Computed values

Task: estimate the harmonic transition-state theory on rev-vdW-DF2 result for the loss of one Br atom from adsorbed BBr2 to the Mo(110) surface, leaving BBr* and Br* (remark: this method missed its lab check on barriers; no saddle, as the path falls straight to the products; a reactant or product has no intact minimum).
Answer: log10 of the reverse rate coefficient in s⁻¹ per surface site at 300 °C, for unit coverages of the reacting species 0.7

Q: What does harmonic transition-state theory on RPBE//rev-vdW-DF2 give for the reaction SiH3CH3* → SiH2CH3* + H* on Co/Si-terminated CoSi(100) precovered with 3.2 Me-amd per nm² (1.56 nm² cell, Me-amd: N,N'-dimethylacetamidinate) (remark: the layer rearranges into a lower form than its reference; the layer has a lower arrangement that the search missed)?
A: The log10 of the reverse rate coefficient in s⁻¹ per surface site at 300 °C, for unit coverages of the reacting species is 5.5.

Task: estimate the harmonic transition-state theory on r²SCAN+rVV10//rev-vdW-DF2 result for AlH(CH3)2* + CuI* -> AlH(CH3)2I* + Cu* on Al/Cu-terminated θ CuAl2 (101) (remark: the same calculation in rev-vdW-DF2 missed its lab check on barriers; a bond is so stretched that an adsorbate may be little more than its pieces).
Answer: log10 of the reverse rate coefficient in s⁻¹ per surface site at 300 °C, for unit coverages of the reacting species 3.9

Q: What does harmonic transition-state theory on rev-vdW-DF2 give for the reaction CHCCCHCHO* + O* → CHCCCHCO* + OH* on Ir(100) (remark: this method missed its lab check on barriers; a lower minimum than the products' lies just after the saddle)?
A: The log10 of the reverse rate coefficient in s⁻¹ per surface site at 300 °C, for unit coverages of the reacting species is 0.6.

Task: estimate the harmonic transition-state theory on r²SCAN+rVV10//rev-vdW-DF2 result for the surface reaction Si2H6(ads) + F(ads) → SiH3SiH2(ads) + HF(ads) on Ru(0001) bearing 11.8 preadsorbed F per nm² (cell cross-section 1.02 nm^2) (remark: the same calculation in rev-vdW-DF2 missed its lab check on clean surfaces' barriers; an adsorbed state may be short-lived; only an estimate, as no saddle converged).
Answer: log10 of the reverse rate coefficient in s⁻¹ per surface site at 300 °C, for unit coverages of the reacting species -3.0

Task: estimate the harmonic transition-state theory on RPBE//rev-vdW-DF2 result for the reaction RhCl(CO)2* + Zn* → Rh(CO)2* + ZnCl* on Rh(111) (remark: a ligand is bound by another atom than usual; close to its periodic image, so may depend on the cell's size; a lower path, on which other bonds change too, may exist).
Answer: log10 of the reverse rate coefficient in s⁻¹ per surface site at 300 °C, for unit coverages of the reacting species 8.0

Q: What does harmonic transition-state theory on r²SCAN+rVV10//rev-vdW-DF2 give for the reaction Ni(dmap)2* → Ni(CH3N(CH3)CH2C(CH3)O)(dmap)* + H* on Al/Ni-terminated NiAl(110) precovered with 4.9 Al(CH3) per nm² (1.64 nm² cell, dmap: 1-dimethylamino-2-propoxide) (remark: the same calculation in rev-vdW-DF2 missed its lab check on clean surfaces' barriers; close to its periodic image, so may depend on the cell's size; the barrier may be too high, as the path starts above the reactants' lowest state)?
A: The log10 of the reverse rate coefficient in s⁻¹ per surface site at 300 °C, for unit coverages of the reacting species is 8.1.

Task: estimate the harmonic transition-state theory on r²SCAN+rVV10//rev-vdW-DF2 result for the reaction Hf(CH3)2Cp2* → Hf(cyclo[CCHCHCHCH])(CH3)2(Cp)* + H* on Hf/N-terminated HfN(100) (remark: the same calculation in rev-vdW-DF2 missed its lab check on barriers; the saddle has no imaginary mode on a rigid slab).
Answer: log10 of the reverse rate coefficient in s⁻¹ per surface site at 300 °C, for unit coverages of the reacting species -11.4 and reactive sticking coefficient at 300 °C (log10) 0.0

Task: estimate the harmonic transition-state theory on rev-vdW-DF2 result for H loss from SiH3Cl* to give SiH2Cl* and H* on the Si-terminated (10-12) facet of TaSi2 already carrying 7.9 Br adatoms per nm² (cell cross-section 1.53 nm^2) (remark: this method missed its lab check on clean surfaces' barriers; the surface itself rearranges; the layer rearranges into a higher form than its reference, and a lower one may exist; an adsorbed state may be short-lived; the layer has a lower arrangement that the search missed; may include a further rebuilding of the surface).
Answer: log10 of the reverse rate coefficient in s⁻¹ per surface site at 300 °C, for unit coverages of the reacting species 5.1

Q: What does harmonic transition-state theory on RPBE//rev-vdW-DF2 give for the reaction SiH3CH3* → SiH2CH3* + H* on Si-terminated tetragonal MoSi2(112) precovered with 4.0 N(CH3)2 per nm² (cell cross-section 1.24 nm^2) (remark: the barrier may be too high, as the path starts above the reactants' lowest state; the saddle has no imaginary mode on a rigid slab; the barrier may be too low, as DFT didn't follow the whole path)?
A: The log10 of the reverse rate coefficient in s⁻¹ per surface site at 300 °C, for unit coverages of the reacting species is -0.5 and the base-10 logarithm of the reaction probability per incident gas molecule at 300 °C, if not blocked by the layer is -22.1.

Task: estimate the harmonic transition-state theory on optB88-vdW//rev-vdW-DF2 result for the reaction SiH3CH3* → SiH2CH3* + H* on Si-terminated Mo3Si(110) precovered with 7.4 CH3 per nm² (1.35 nm² cell) (remark: the same calculation in rev-vdW-DF2 missed its lab check on clean surfaces' barriers; the layer rearranges into a lower form than its reference; the layer has a lower arrangement that the search missed; the layer rearranges into a higher form than its reference, and a lower one may exist).
Answer: log10 of the reverse rate coefficient in s⁻¹ per surface site at 300 °C, for unit coverages of the reacting species 7.8

Task: estimate the harmonic transition-state theory on RPBE//rev-vdW-DF2 result for the reaction Si3H8* → SiH3SiH2SiH2* + H* on Si-terminated IrSi(011) (axes b < a < c) precovered with 8.9 Cl per nm² (1.57 nm² cell) (remark: the saddle has no imaginary mode on a rigid slab; DFT didn't follow the whole path).
Answer: log10 of the reverse rate coefficient in s⁻¹ per surface site at 300 °C, for unit coverages of the reacting species 1.5

Task: estimate the harmonic transition-state theory on RPBE//rev-vdW-DF2 result for SiH2I2* dissociation to SiH2I* + I* on the (111) face of Si-terminated CoSi2 carrying 0.7 diisopropyl-diazabutadiene per nm² (1.49 nm² cell, iPr-dad: 1,4-diisopropyl-1,4-diazabutadiene) (remark: DFT didn't follow the whole path).
Answer: log10 of the reverse rate coefficient in s⁻¹ per surface site at 300 °C, for unit coverages of the reacting species -4.3 and base-10 logarithm of the reaction probability per incident gas molecule at 300 °C, if not blocked by the layer -13.9

Q: What does harmonic transition-state theory on RPBE//rev-vdW-DF2 give for the dissociation of adsorbed SiCl2F2 into adsorbed SiClF2 and Cl on Ni/Si-terminated NiSi(010) (b < a < c setting)?
A: The log10 of the reverse rate coefficient in s⁻¹ per surface site at 300 °C, for unit coverages of the reacting species is 0.3 and the reactive sticking coefficient at 300 °C (log10) is -12.3.